DFT results

Formula	Space group	Functional	Result
SnGe7Si4	Cm	MACE-MPA-0 (machine-learned potential)	cell volume per atom 23 Å3/atom
ordered ScIn0.5Ga0.5O3	P-6m2	DFT (PBEsol)	formation energy per atom -2.6 eV/atom